inward diffusion of O at the Ru(10-11) surface, the most weakly bound atom of an adsorbed layer of 15.1 O atoms/nm² (10 per cell), with the others left on the surface, from its most stable site up to 2.15 Å deep to that 2.15 to 4.3 Å deep
functional: rev-vdW-DF2
remark: not checked against measurements
overall barrier height excluding zero-point energy: 2.30 eV
ZPE(TS) − ZPE(IS): -0.03 eV
attempt frequency ν_0 (T = 300 °C): 9e+12 s⁻¹

fluorinated α-Al2O3 (0001) surface with an F coverage of 10.2 nm⁻², ligand transfer F* + TiCl4 → Cl* + TiFCl3, which hands Cl to a top Al atom (originally bonded to 2 O and 2 F), cell area 1.37 nm²
functional: ωB97M-V//r2SCAN+rVV10
remark: r2SCAN+rVV10 missed its lab check on barriers; a higher saddle may lie on the way; a lower path may exist; a more strongly bound state lies off this path; the starting site has a lower form
overall activation energy with desorption included, taken as the largest climb from any state to a later one: 0.96 eV

α-cristobalite SiO2(101) with 4.9 single silanols per nm², reaction O-Sb(OEt)2* + Te(SiMe3)2 → O-Sb(OEt)(Te(SiMe3))* + SiMe3(OEt) (ligand swap with a co-reactant; following O-H* + Sb(OEt)3 → O-Sb(OEt)2* + EtOH; the grafted Sb is bonded to one O of the surface), 1.63 nm² cell
functional: ωB97M-V//r2SCAN+rVV10
remark: not checked against measurements; includes a rearrangement after desorption
overall reaction barrier, maximum energy rise from any state to a subsequent state, including product desorption: 0.95 eV

inward diffusion of H at the ferromagnetic Co(0001) surface, θ_H = 14.7 nm⁻² (7 atoms/cell), least-bound adatom, IS: lowest on-surface minimum, FS: lowest subsurface minimum at depth ≤ 2.15 Å, rest of the adlayer still adsorbed
functional: RPBE on rescaled rev-vdW-DF2 geometries
remark: not checked against measurements; the saddle leads to a state with another adatom moved
overall barrier height excluding zero-point energy: 0.71 eV